First-principles data

* monoclinic As2Bi5NbO16 [No. 3]: r2SCAN+rVV10 crystal density 8.07 g/cm^3, signed distance to the hull of all other phases (positive above) 26 meV per atom, crystal binding energy relative to isolated atoms 4.57 eV atom⁻¹
* rhombohedral barium hexafluorotitanate (BaTiF6) [No. 166]: DFT-r2SCAN self-trapping energy of the hole polaron 1.44 eV, self-trapped hole level depth 3.62 eV, hole polaron migration barrier 0.05 eV
* CrB-type RuTh: r2SCAN+rVV10 volume per atom 22.0 Å³/atom
* AlAs grown at 800 °C with anion share 0.5, incorporating 45% GaAs and 10^20 beryllium atoms per cm³: VASP (PBEsol) log₁₀ of the valence-band hole concentration in cm⁻³ 20.00, log₁₀(solubility/cm⁻³) 20.22, dopant chemical potential relative to saturation -0.104 eV
* Na2S2O3 [Cmc21]: DD-r2SCANH difference between the lowest direct and fundamental band gaps (E_dir − Eg) in DD-r2SCANH 0.00 eV
* monoclinic intermetallic Pt7Au2Cd3 [No. 10]: DFT-PBE net magnetization 0.00 μ_B/atom
* trigonal potassium palladium antimonide K2Pd7Sb2 [No. 150], (0001)-oriented surface: r2SCAN+rVV10 work function Φ 2.52 eV
* CN|Si1Ge1Si1|F at −0.3% strain with 4×10¹² holes per cm²: VASP (PBE, rigid bands) ΔEg (Stark) 12 meV, VG -4.13 V, SiO₂-equivalent thickness of the total gate capacitance 1.93 nm
* hexagonal intermetallic ZrNiGa [No. 189], (11-21)-oriented surface, NM calculation: DFT-r2SCAN E_surf 1.88 J/m2
* rhombohedral AuNa3Po2 [No. 167]: r2SCAN+rVV10 computed E_gap 1.55 eV
* polar orthorhombic HfO2 in the +1 charge state with 1 Hf removed and 1 O, 1 Y and 2 H added (configuration 959893): our DFT code (PBEsol) energy difference ΔE with respect to the starting configuration -0.46 eV
* cubic sodium calcium aluminum hydride NaCaAlH6 [No. 216]: DFT-PBEsol net magnetization 0.00 μ_B/atom
* crystal of ZnTe with arsenic doping of 10^19.2 per cm³, thermally annealed at 375 °C following 900 °C growth at anion share 0.1 under hydrogen at 10^0 bar: VASP (PBEsol) log₁₀ of the valence-band hole concentration in cm⁻³ 19.20, log₁₀ of the concentration of compensating charges in cm⁻³ 14.54, dopant chemical potential relative to saturation -0.656 eV
* monoclinic magnesium cobalt nickel silicide Mg2CoNi2Si [No. 12]: DFT-r2SCAN net magnetization 0.23 μ_B/atom
* hexagonal CHf4S [No. 194]: DFT-r2SCAN crystal density 11.84 g/cm^3, crystal binding energy relative to isolated atoms 6.92 eV atom⁻¹, total density of states (TDOS) at EF 0.55 per eV per atom
* cubic lithium palladium antimonide Li2PdSb [No. 225], (331)-oriented surface: DFT-r2SCAN E_surf 0.57 J/m2